First-principles data

r2SCAN meta-GGA predicts that tetragonal Ir6 Sc1 V1 (P4/mmm, tetragonal) has a cell volume per atom of 14.5 Å3/atom.
MACE-MPA-0 (machine-learned potential) predicts that monoclinic Co6 Ru1 (C2/m, monoclinic) (-0.5% (100) biaxial strain) has a cell volume per atom of 11.4 Å3/atom.
PBEsol+DMFT predicts that Co2V2Se3S3 (Pm) has a highest long-lived on-site d-electron moment in the paramagnetic (PM) phase of 0.654 μB, a maximum equal-time d-shell moment of 1.956 μB and a quasiparticle mass enhancement 1/Z of 1.542.
HSE06 hybrid DFT predicts that rhombohedral Cu1 Pt1 Sn6 (R-3, rhombohedral) has a cell volume per atom of 23.9 Å3/atom.
r2SCAN meta-GGA gives gahnite (ZnAl2O4) ([001]–[110] shear strain: +1.5%) an effective mass of electrons of 0.37 m_0.
MACE-MPA-0 (machine-learned potential) predicts that orthorhombic B1 Ni3 Sr1 (Imma, orthorhombic) has a shear modulus (VRH average) of 43.99 GPa, an E_Hill of 114.1 GPa, a Poisson's ratio νH in the Hill approximation of 0.297, a polycrystalline P-wave velocity of 5.031 km/s, an isotropic aggregate VS of 2.704 km/s and a θD^el of 363.2 K.
GFN1-xTB (tight binding) gives rhombohedral ordered Ge0.125Si0.875 (R-3m, rhombohedral) (+1.6% (0001) biaxial strain) a cell volume per atom of 23.9 Å3/atom.
HSE06 hybrid DFT predicts that tetragonal ordered CdSn0.5Si0.5As2 (I-42m, tetragonal) (remark: doubtful: it includes the strain energy of another functional's geometry) has an E_form of -0.15 eV per atom.